Calculated properties

DFT (PBEsol) gives a (112̄0) slab of rhombohedral Sc₄Cu₂ZnAl [#166] (7.0 Å thin film) an average DOS within approximately ±0.2 eV of the Fermi level of 0.986 states/eV per atom.